PBE+D3(BJ) gives 2H-Se<sub>2</sub>W a calculated largest energy gap near the Fermi level of 0.873 eV and a calculated energy separation between the highest filled and lowest empty states of 0.873 eV. In the lab, Se2W (P63/mmc) shows a band gap of 1.2 eV (2H, bulk, indirect).
DFT-r2SCAN predicts that the point defect Sc<sub>In</sub><sup>0</sup> in InN<sub>3</sub>ScY (P3m1) (24-atom host supercell) has a calculated largest energy gap near the Fermi level of 1.332 eV and a calculated energy separation between the highest filled and lowest empty states of 1.332 eV.